First-principles data

CrCTe (Pmn2_1) | DFT (PBE) | distance from C to its farthest first-shell neighbor: 2.177 Å